DFT results

According to r2SCAN, nitrogen at an interstitial site in orthorhombic W2C has a N binding energy (one added atom) of -1.29 eV, a lattice volume expansion due to a single nitrogen interstitial of 4.0 Å^3 and a change in the cell's net magnetic moment due to a single nitrogen interstitial of 0.00 μ_B.